According to r²SCAN, V_O + H near the interface of a-HfO$_{2}$ on a-InGaZn$_{4}$O$_{7}$ (1.8 angstroms inside the InGaZn$_{4}$O$_{7}$ (amorphous) from interface 1) (remark: one site in one model; one charge is only metastable; the glass itself may hold the carrier; the passivant doesn't stay bonded at the defect; includes a wider rearrangement of the stack; the same calculation in HSE06 missed its lab check) has a transition level above valence band of amorphous InGaZn4O7 (+3/+1) of 1.77 eV.
At the r²SCAN level, an O atom (bonded to 1 In, 1 Ga and 1 Zn at 1.84 to 2.12 Å) in amorphous InGaZnO$_{4}$ with a low mass density of 4.75 g cm⁻³ (sample 4, generated by quenching, no defect introduced) (remark: such values missed their lab check; a learned potential made the glass) shows a quadrupole coupling C_Q of ¹⁷O of 4.38 MHz and a field-gradient asymmetry η of 0.64.
At the r²SCAN with HSE06 band edges level, interstitial Co in Si2ON2 (Cmc21) (with the pure elements as reservoirs) (remark: a lower state may be missing; not checked against measurements) shows a formation energy with Fermi level in mid gap of 3.15 eV and a most stable charge with Fermi level in mid gap of 1 e.
According to PBEsol at r²SCAN's lattice, the N$_\text{i}$-Zr$_\text{Hf}$ associate in baddeleyite-type hafnium dioxide (charge +3, C1 symmetry, local vibrational mode: the 2nd highest of 2) (remark: its lab check passed, but had no case like this; the structure may be metastable in r2SCAN; may lie within the host's longitudinal optical band) has a harmonic wavenumber (96-site cell, one k-point) of 844 cm-1.
At the LC-ωPBE-D3(BJ)/SMD//B3LYP-D4 with no outer waters level, the aqueous conversion of [TiO(SO4)(H2O)4] (distorted octahedral, singlet, ligand bound by 1 sulfuryl O) to [Ti(SO4)(OH)2(H2O)3] (octahedral, singlet, ligand bound by 1 sulfuryl O) (balanced by liquid water; ligand, in any protonation state: sulfate) (remark: not checked against measurements) shows a standard Gibbs energy change at 25 °C of 5.0 kJ/mol.
At the PBEsol ΔSCF on HSE06 geometries level, an O atom (bonded to 2 Hf at 2.02 to 2.11 Å and 1 Zr at 2.12 Å; 0.6 Å into the amorphous Hf0.5Zr0.5O2 from the SiO2/Hf0.5Zr0.5O2 interface nearest the channel's upper face) in a stack of Hf$_{0.5}$Zr$_{0.5}$O$_{2}$ on Si(001) with an interfacial SiO$_{2}$ layer (remark: atoms' shifts narrowly missed their lab check; one small model of the interface; a final state kept from drawing electrons into an empty level; includes this model's interface dipole) shows a core-level O 1s binding-energy shift (relative to the mean line inside the amorphous SiO2 on the channel's upper face) of -0.89 eV, an initial-state part of the O 1s shift (relative to the mean line inside the amorphous SiO2 on the channel's upper face) of 0.34 eV and a final-state (screening) part of the O 1s shift (relative to the mean line inside the amorphous SiO2 on the channel's upper face) of -1.23 eV.
At the RPBE level, the Σ57 (445)[1-10] symmetric tilt grain boundary in fcc Rh (remark: not checked against measurements) shows a work of separation of 2.88 J/m².
At the r²SCAN level, an excess hydrogen atom in a-TiSi (in one cell, at the highest saddle of the easiest endless path, with nearby atoms Si 1.72, Ti 1.78, Ti 1.80 Å away) (remark: a learned potential made the glass) shows a Bader charge of H of -0.75 e, a rough partial volume of H of 3.7 Å³ and a largest displacement of a host atom (one of Si) of 0.30 Å.
At the r²SCAN level, the H$_\text{i}$-C$_\text{Si}$ associate in quartz (silicon dioxide) (P3$_{2}$21) (charge +1, C1 symmetry, local vibrational mode: the 2nd highest of 6) (remark: its lab check passed, but had no case like this) shows a harmonic wavenumber of 1536 cm-1, a harmonic wavenumber (¹³C in place of ¹²C at the defect's C) of 1496 cm-1 and a harmonic wavenumber (¹⁸O in place of ¹⁶O at an O 1.27 Å from the defect's C) of 1521 cm-1.
At the GGA-PBEsol level, Nb at the (10-11)[1-210] symmetric tilt grain boundary in hcp Ru (one solute atom per 0.66 nm²) (remark: only its sign in r2SCAN was checked against measurements) shows a Rice-Wang change in the work of separation per solute atom (negative if embrittling) (solute at its most stable site on either fracture surface) of -0.10 eV.
According to RPBE on rescaled r²SCAN geometries, a free-standing 1.17 nm thick (110) film of Nb (niobium metal) (Im$\bar{3}$m) (5 monolayers) (remark: not checked against measurements) has an excess energy over the bulk crystal (0 K) of 0.379 eV/atom and an excess energy per nominal surface area (0 K) of 1.92 J/m².
At the HSE level, the H$_\text{i}$-V$_\text{O}$ associate in cubic indium sesquioxide (net magnetization 0 μB (q = +3), 1 μB (q = +2)) (remark: one charge is never the lowest (negative U); the pair isn't bound at some charges; such energies were too low in their lab check) shows a vertical photoionization energy (electron release from charge +2) of 0.85 eV.